We ran HSE06@PBE on an isolated sheet of BiSbS$_3$ (space group No. 160) (3 layers) (remark: doubtful) and found that its ionization energy is 5.99 eV.

We ran DFT-PBEsol on the (110) surface of beta-Zn2V2O7 (space group C2/m) (5.0 Å film) and found that its surface energy is 0.43 J/m2.

When the neutral Sb vacancy in a sheet of SnBiSbTe$_4$ (28-atom cell) is calculated with HSEsol (remark: doubtful), the work function is 5.27 eV.

When Sc substituting for Nb in Nb2WMo (space group P2/m) (6.25% Sc) is calculated with DFT-PBE, the density of states within about 0.4 eV of the Fermi level is 0.766 states/eV per atom.